DFT results

Calculations on a (010)-oriented surface of strontium sulfite (P2_1/m) (slab thickness = 7.9 Å) with MACE-MPA-0+D3(BJ) (machine-learned potential) yield an E_surf of 0.75 J/m2.
With HSE06, we obtain for a (10-10)-oriented surface of Pt3Bi4Te2 (P31m) (slab thickness = 6.1 Å) (remark: doubtful: it includes the strain energy of another functional's geometry) an E_surf of 0.62 J/m2.